{"formula": "YTlSeTe", "sg": "R3m", "case": "neutral Y vacancy, 28-atom cell, from the pure elements", "xc": "GAM", "remark": "doubtful: it includes the strain energy of another functional's geometry", "defect formation energy [eV]": 4.66}
{"formula": "ordered Cd0.5Zn0.5O", "sg": "#160", "case": "neutral zinc on the cadmium site (site 2 of 2), 32-atom cell, from the pure elements", "xc": "N12", "remark": "doubtful: it includes the strain energy of another functional's geometry", "defect formation energy [eV]": -1.08}
{"formula": "Ga4AsSb3", "sg": "P-4m2", "case": "neutral Sb-on-Ga antisite (next to 2 As and 2 Sb), 32-atom cell, from the pure elements", "xc": "PET-OMAD-S (machine-learned potential)", "defect formation energy [eV]": 1.38}
{"formula": "ordered Pb2CdSe2.5Te0.5", "sg": "#164", "case": "neutral vacancy on the cadmium sublattice, 36-atom cell, from the pure elements", "xc": "PET-OMat-S (machine-learned potential)", "defect formation energy [eV]": 1.30}
{"formula": "Ta2Nb4Si5", "sg": "#15", "case": "neutral vacancy on the silicon sublattice (next to 5 Nb, 3 Si and 2 Ta), 44-atom cell, from the pure elements", "xc": "SOGGA", "remark": "doubtful: it includes the strain energy of another functional's geometry", "defect formation energy [eV]": 2.95}
{"formula": "HfZr2Pd4As4", "sg": "#1", "case": "neutral vacancy on the zirconium sublattice (5-fold site), 33-atom cell, from the pure elements", "xc": "hybrid DFT (HSE06)", "remark": "doubtful: it includes the strain energy of another functional's geometry", "defect formation energy [eV]": 3.93}
{"formula": "In3GaTe2Se2", "sg": "P3m1", "case": "neutral Ga-on-Te antisite (site 2 of 4), 48-atom cell, from the pure elements", "xc": "MACE-MPA-0+D3(BJ) (machine-learned potential)", "defect formation energy [eV]": 1.53}
{"formula": "Hg6S2Se3Te", "sg": "#115", "case": "neutral vacancy on the sulfur sublattice, 24-atom cell, from the pure elements", "xc": "DFT (PBEsol)", "defect formation energy [eV]": 1.17}
{"formula": "ordered Ge3.5Si2.5C", "sg": "#160", "case": "neutral carbon self-interstitial, 42-atom cell, from the pure elements", "xc": "DFT-LDA", "remark": "doubtful: it includes the strain energy of another functional's geometry", "defect formation energy [eV]": 1.81}
{"formula": "Zr8Ge2C3N3", "sg": "#164", "case": "neutral vacancy on the carbon sublattice (site 2 of 2), 48-atom cell, from the pure elements", "xc": "hybrid DFT (HSE06)", "remark": "doubtful: it includes the strain energy of another functional's geometry", "defect formation energy [eV]": 2.47}
{"formula": "Ge11Si", "sg": "#1", "case": "neutral vacancy on the germanium sublattice (site 2 of 6), 36-atom cell, Ge-rich", "xc": "DFT (r2SCAN)", "remark": "doubtful", "defect formation energy [eV]": 3.10}
{"formula": "K2MoO3S", "sg": "#12", "case": "neutral vacancy on the oxygen sublattice (2-fold site), 28-atom cell, from the pure elements", "xc": "mBEEF", "remark": "doubtful: it includes the strain energy of another functional's geometry", "defect formation energy [eV]": 5.17}